Q: What does DFT-HSE06 give for HgSnZn$_{2}$Te$_{4}$ in No. 12?
A: The bulk modulus is 53 GPa.

Q: What does DFT-PBEsol give for CuInAl$_{3}$GaS$_{8}$ in No. 160?
A: The bulk modulus is 90 GPa.

Q: What does DFT-PBEsol give for Y$_{6}$NbSe$_{12}$ in No. 148?
A: The bulk modulus is 58 GPa.

Q: What does DFT-PBEsol give for ZrAgGa$_{5}$ in No. 123?
A: The bulk modulus is 88 GPa.